1. Mo(CH3C(O)CC(CH3)O) adsorbed on Mo(110): rev-vdW-DF2 shortest adsorbate-surface Mo-Mo bond length 2.36 Å, shortest adsorbate-to-substrate C–Mo bond distance 2.23 Å, shortest adsorbate-to-substrate O–Mo bond distance 2.11 Å, longest C–C bond in the adsorbed species 1.51 Å, d(Mo–O) in the adsorbate 2.02 Å, length of the longest C-O bond within the adsorbed species 1.41 Å
2. surface-bound MoCl₃ on (001)-oriented, Mo/N-terminated beta-phase Mo₂N: rev-vdW-DF2 (remark: some starts fell apart, so it may be short-lived) shortest adsorbate-surface Mo-Mo bond length 2.31 Å, shortest adsorbate-to-substrate Cl–Mo bond distance 2.42 Å, length of the longest Mo-Cl bond within the adsorbed species 2.92 Å
3. Si-terminated hexagonal MoSi₂(101̄1) with adsorbed MoO(OH): rev-vdW-DF2 shortest adsorbate-surface Mo-Mo bond length 2.36 Å, shortest adsorbate-to-substrate Mo–Si bond distance 2.43 Å, shortest adsorbate-to-substrate O–Si bond distance 1.70 Å, shortest adsorbate-to-substrate O–Mo bond distance 2.19 Å, length of the longest Mo-O bond within the adsorbed species 2.24 Å, d(O–H) in the adsorbate 0.98 Å
4. Mo(N(CH₃)₂)* on Si-terminated Mo₃Si(110): rev-vdW-DF2 shortest adsorbate-surface Mo-Mo bond length 2.33 Å, shortest adsorbate-to-substrate Mo–Si bond distance 2.58 Å, shortest adsorbate-to-substrate N–Si bond distance 1.90 Å, d(Mo–N) in the adsorbate 2.23 Å, d(C–N) in the adsorbate 1.48 Å